Calculated properties

Calculations on BiP2Pd8 in C2/m, monoclinic with DFT (r2SCAN) yield an elastic stiffness constant C44 of 31.9 GPa, an elastic stiffness constant C55 of 46.4 GPa, an elastic stiffness constant C66 of 20.6 GPa, an elastic stiffness constant C15 of -6.0 GPa, an elastic stiffness constant C25 of -14.4 GPa and an elastic stiffness constant C35 of -13.5 GPa. With DFT (r2SCAN), we obtain for Pd3Pt in Cmmm, orthorhombic an elastic stiffness constant C11 of 303 GPa, an elastic stiffness constant C12 of 179 GPa, an elastic stiffness constant C13 of 130 GPa, an elastic stiffness constant C22 of 250 GPa, an elastic stiffness constant C23 of 176 GPa and an elastic stiffness constant C33 of 311 GPa. With r2SCAN+rVV10, we obtain for CdC2O4·3H2O in P-1, triclinic an elastic stiffness constant C45 of -2.1 GPa, an elastic stiffness constant C46 of 1.4 GPa and an elastic stiffness constant C56 of -7.1 GPa. Calculations on Ca2CoRhSn4 in Amm2 with DFT (r2SCAN) yield an elastic stiffness constant C44 of 36.9 GPa, an elastic stiffness constant C55 of 40.2 GPa and an elastic stiffness constant C66 of 68.1 GPa. With r2SCAN+U, we obtain for CeI4Sr in C2/c, monoclinic an elastic stiffness constant C46 of -0.8 GPa. Calculations on C20H24N2O10 in P-1 with r2SCAN+rVV10 yield an elastic stiffness constant C45 of 6.8 GPa, an elastic stiffness constant C46 of -0.3 GPa and an elastic stiffness constant C56 of -2.0 GPa. With r2SCAN+U, we obtain for Ca2CoNiO12Si4 in C2, monoclinic an elastic stiffness constant C11 of 217 GPa, an elastic stiffness constant C12 of 86.8 GPa, an elastic stiffness constant C13 of 70.9 GPa, an elastic stiffness constant C22 of 181 GPa, an elastic stiffness constant C23 of 72.0 GPa and an elastic stiffness constant C33 of 279 GPa. With DFT (r2SCAN), we obtain for IS8Si2Tb3 in C2/c, monoclinic an elastic stiffness constant C44 of 37.2 GPa, an elastic stiffness constant C55 of 16.7 GPa, an elastic stiffness constant C66 of 27.9 GPa, an elastic stiffness constant C15 of 7.9 GPa, an elastic stiffness constant C25 of -5.6 GPa and an elastic stiffness constant C35 of -5.8 GPa. Calculations on CuSiF6·4H2O in P21/c, monoclinic with r2SCAN+rVV10 yield an elastic stiffness constant C11 of 46.3 GPa, an elastic stiffness constant C12 of 19.2 GPa, an elastic stiffness constant C13 of 31.0 GPa, an elastic stiffness constant C22 of 88.4 GPa, an elastic stiffness constant C23 of 15.8 GPa and an elastic stiffness constant C33 of 58.0 GPa. Calculations on VCl3·6H2O in P21/c with r2SCAN+U+rVV10 yield an elastic stiffness constant C44 of 7.0 GPa, an elastic stiffness constant C55 of 7.5 GPa, an elastic stiffness constant C66 of 14.2 GPa, an elastic stiffness constant C15 of 1.5 GPa, an elastic stiffness constant C25 of 0.1 GPa and an elastic stiffness constant C35 of -2.3 GPa. Calculations on AgBiO6Sr2 in P21/c, monoclinic with DFT (r2SCAN) yield an elastic stiffness constant C44 of 44.6 GPa, an elastic stiffness constant C55 of 43.0 GPa, an elastic stiffness constant C66 of 63.5 GPa, an elastic stiffness constant C15 of 29.9 GPa, an elastic stiffness constant C25 of 17.7 GPa and an elastic stiffness constant C35 of -9.4 GPa. Calculations on Cr2O6VZn in P1, triclinic with r2SCAN+U yield an elastic stiffness constant C44 of 95.0 GPa, an elastic stiffness constant C55 of 90.3 GPa, an elastic stiffness constant C66 of 101 GPa, an elastic stiffness constant C14 of -2.6 GPa, an elastic stiffness constant C15 of -5.7 GPa and an elastic stiffness constant C16 of -1.9 GPa. Calculations on Mg4PdZn3 in P4/mmm, tetragonal with DFT (r2SCAN) yield an elastic stiffness constant C11 of 79.4 GPa, an elastic stiffness constant C12 of 60.0 GPa, an elastic stiffness constant C13 of 60.6 GPa, an elastic stiffness constant C33 of 71.6 GPa, an elastic stiffness constant C44 of 61.9 GPa and an elastic stiffness constant C66 of 58.1 GPa. With DFT (r2SCAN), we obtain for Ga3Ge3INa4O12 in P-43n, cubic an elastic stiffness constant C11 of 76.1 GPa, an elastic stiffness constant C12 of 48.5 GPa and an elastic stiffness constant C44 of 26.3 GPa. Calculations on ordered Sr0.5Ca0.5Sb2 in Pm, monoclinic with r2SCAN+rVV10 yield an elastic stiffness constant C46 of -0.1 GPa. Calculations on CaMg2Ni in Cmcm, orthorhombic with DFT (r2SCAN) yield an elastic stiffness constant C44 of 22.5 GPa, an elastic stiffness constant C55 of 28.9 GPa and an elastic stiffness constant C66 of 28.9 GPa.